Simulation summary

monoclinic Au₂MnCuO₆ in C2/c, no. 15 by r2SCAN+U → ΔEf -0.7 eV per atom
orthorhombic Sc₇C₂Bi₃ in Cmmm, no. 65 by r2SCAN meta-GGA → ΔEf -0.8 eV per atom
tetragonal Au₃La₆N₂ in I4/mmm, no. 139 by r2SCAN meta-GGA → ΔEf -1.0 eV per atom
MgMo2O2(PO4)2 in P1 by r2SCAN+U → ΔEf -2.4 eV per atom
tetragonal Ru₄TmB₄ in I4₁/acd, no. 142 by r2SCAN meta-GGA → ΔEf -0.5 eV per atom
rhombohedral Sn₄PdCo in R3̄m, no. 166 by r2SCAN meta-GGA → ΔEf -0.1 eV per atom
orthorhombic Al₅V₂Ge₅ in Cmcm, no. 63 by r2SCAN meta-GGA → ΔEf -0.1 eV per atom
tetragonal Sn₂Ni₉Mo in P4/mmm, no. 123 by r2SCAN meta-GGA → ΔEf -0.1 eV per atom
monoclinic SnIr₂Ge in P2₁/c, no. 14 by r2SCAN meta-GGA → ΔEf -0.3 eV per atom
trigonal Al₂Pt₂MgY in P3̄m1, no. 164 by r2SCAN meta-GGA → ΔEf -1.0 eV per atom
monoclinic AgNbP₂O₈ in C2/m, no. 12 by r2SCAN meta-GGA → ΔEf -2.3 eV per atom
tetragonal AmPuAl₂O₆ in I4̄2m, no. 121 by r2SCAN+U → ΔEf -3.5 eV per atom
orthorhombic NbTlNa₂Se₄ in Fmm2, no. 42 by r2SCAN+rVV10 → ΔEf -1.0 eV per atom
trigonal Re₂MnAc₃N₈ in P3̄m1, no. 164 by r2SCAN meta-GGA → ΔEf -1.0 eV per atom
trigonal NpPbRbCl₆ in P3̄1c, no. 163 by r2SCAN+rVV10 → ΔEf -2.1 eV per atom
rhombohedral Ti₃V₂SbP₆O₂₄ in R3, no. 146 by r2SCAN+U → ΔEf -2.6 eV per atom